compound	symmetry	theory	remark	r2SCAN activation energy for CO<sub>2</sub> dissociation from the gas phase [eV]	final-state energy for CO<sub>2</sub> dissociation onto adjacent sites (r2SCAN) [eV]
(100)-oriented Pd<sub>4</sub>Cu<sub>3</sub>Si surface	I4/mmm	r2SCAN meta-GGA	on (100), nearest to Pd and Si	0.676	-0.45